DFT results

formula & symmetry & case & method & remark & result \\
\hline
a-HfO2 terminated by OH at an areal density of 6.7 nm⁻² & - & band of the O-H stretch of weakly hydrogen-bonded OH bonded to two Hf (one mode per cell) at the reacting site after the step O-H* + SiMe3(NMe2) → O-SiMe3* + HNMe2, lateral cell size 1.2 nm² & rev-vdW-DF2 & such values missed their lab check in r2SCAN+rVV10; one small patch, and a learned potential made the glass; the product may have lower forms & harmonic wavenumber 3677 cm-1 \\
rutile SnO2 & P42/mnm & Ca on Sn's site, charge -1, spin 1/2, about Cs symmetry, nucleus: Ca with 6 O at 2.19 to 2.37 Å, part of the defect, 2.37 Å from the atom with the most spin & HSE06 & - & quadrupole coupling eQVzz/h of ⁴³Ca -3.68 MHz; field-gradient asymmetry η 0.19; net spin on the atom (in its Voronoi cell) -0.003 electrons; net s spin on the atom (in its PAW sphere) -0.001 electrons; net p spin on the atom (in its PAW sphere) -0.001 electrons; net d spin on the atom (in its PAW sphere) -0.002 electrons \\